First-principles data

rev-vdW-DF2 predicts that the Ti5Si3(0001) slab with one I atom substituted at the Si site 2.6 Å below its Si/Ti-terminated surface has a height of I above the clean surface's top atoms of -2.54 Å, a displacement of I from the lattice site of 0.06 Å, a distance from I to the nearest Ti of 2.68 Å, a distance from I to the nearest Si of 3.11 Å, a Bader charge of I of -1.19 e and a largest displacement of a host atom of 0.15 Å.